Computed values

- ZnFeNiO₄ (space group Imma), biaxial ε∥ = -1%, (100) plane: CHGNet 0.3.0 (machine-learned potential) total energy per atom referenced to zero strain 1.058 meV atom⁻¹, mean in-plane stress (negative in compression) -1.620 GPa
- NbVO₄ (space group Cmmm), uniaxial strain ε = +0.75% along [001]: DFT-r2SCAN atomic volume 11 Å3/atom
- ScV₂F₁₁ (space group I4/mcm): PBE+U atomic volume 13 Å3/atom
- K2AgAlCl6 (space group Fm-3m), +1.6% biaxial strain in the (001) plane, other dimensions held: PET-MAD-S 1.6+D3(BJ) (machine-learned potential) total energy per atom referenced to zero strain 3.034 meV atom⁻¹, mean in-plane stress (negative in compression) 1.155 GPa